{"formula": "Na2NiPbO4", "sg": "P2/m", "case": "F substituting for O (next to 3 Na, 2 Ni and 1 Pb), 12.5% F", "xc": "DFT (PBEsol)", "remark": "doubtful: the moment doesn't fit the electron count, so bands are partly filled on this k-mesh", "total spin magnetic moment of the cell [μB]": 4.704, "largest on-site spin moment [μB]": 1.546}
{"formula": "cubic Mg2Si", "case": "Ir replacing Mg, site fraction 1/32", "xc": "DFT (LDA)", "remark": "doubtful", "total spin magnetic moment of the cell [μB]": 0.002, "largest on-site spin moment [μB]": 0.001}